{"compound": "Fe4Ir2PtNi", "space_group": "C2/m", "method": "LAK", "density of states within about 0.2 eV of the Fermi level [states/eV per atom]": 0.826, "spin polarisation near the Fermi level [%]": -47.12, "largest spin moment on one atom [μB]": 3.224}